{"formula": "Al1 Lu2 O6 Sc1", "sg": "P-6m2, no. 187", "xc": "DFT (PBE)", "crystallographic density Dx [g/cm3]": 6.867, "nearest-neighbor distance averaged over all atoms [Å]": 2.017, "unit-cell parameter a [Å]": 3.482, "c-axis length [Å]": 11.93, "mean Lu-site bond distance (CN = 6) [Å]": 2.257}
{"formula": "ordered Sn0.5Ge0.5Se0.25Te0.75", "sg": "Cm, no. 8", "case": "+1.5% [001] uniaxial strain", "xc": "DFT (PBE)", "E_strained − E_unstrained [meV atom⁻¹]": 0.526, "uniaxial stress (tension positive) [GPa]": 0.401}
{"formula": "Ag4 Cu1 Ni1 Sn2", "sg": "Pm, no. 6", "case": "(001) biaxial strain, ε = -2.4%", "xc": "DFT (PBE)", "V/N [Å³/atom]": 17.4}
{"formula": "Hf3NbC4", "sg": "R-3m", "xc": "MACE-MPA-0 (machine-learned potential)", "lowest q = 0 optical phonon frequency ν_opt (minus sign if imaginary) [cm⁻¹]": 99.39}
{"formula": "Be3 O4 Zn1", "sg": "I-42m, no. 121", "case": "(001) biaxial strain, ε = +1.5%", "xc": "PET-MAD-S 1.6 (machine-learned potential)", "E_strained − E_unstrained [meV atom⁻¹]": 2.854, "average in-plane normal stress (+ tensile, − compressive) [GPa]": 3.789}
{"formula": "manganese(II) bromide", "sg": "P-3m1, no. 164", "xc": "rev-vdW-DF2", "remark": "not the ground state", "V/N [Å³/atom]": 26.4}
{"formula": "S1 Se1 Zr1", "sg": "P3m1, no. 156", "xc": "PBE+D3(BJ)", "GH [GPa]": 20.98, "Young's modulus (Voigt–Reuss–Hill average) [GPa]": 52.74, "C11 [GPa]": 115.5, "C12 [GPa]": 22.92, "C13 [GPa]": 11.55}
{"formula": "Ge3 Mg1 O6 Zn2", "sg": "P3m1, no. 156", "xc": "DFT (PBE)", "me* [mₑ]": 0.44}
{"formula": "Nb2 S5", "sg": "I4/mmm, no. 139", "xc": "DFT (r2SCAN)", "density of states N(E) averaged over approximately EF ± 0.2 eV [states/eV per atom]": 0.412}
{"formula": "ordered Zr0.5Ti0.5Cl4", "sg": "P2, no. 3", "case": "(001) biaxial strain, ε = +0.5%", "xc": "PBE+D3(BJ)", "E_strained − E_unstrained [meV atom⁻¹]": -0.011, "average in-plane normal stress (+ tensile, − compressive) [GPa]": 0.183}
{"formula": "WMoO6", "sg": "P4/n", "case": "+1.2% biaxial strain in the (001) plane", "xc": "DFT (PBEsol)", "V/N [Å³/atom]": 13.7}
{"formula": "Cl18 Hg3 Pb2 Si1", "case": "ultrathin sheet", "xc": "DFT (r2SCAN)", "nearest-neighbor distance averaged over all atoms [Å]": 2.475, "thickness d from the bottommost to the topmost atom [Å]": 3.039, "unit-cell parameter a [Å]": 11.41, "mean Hg-site bond distance (CN = 6) [Å]": 2.687}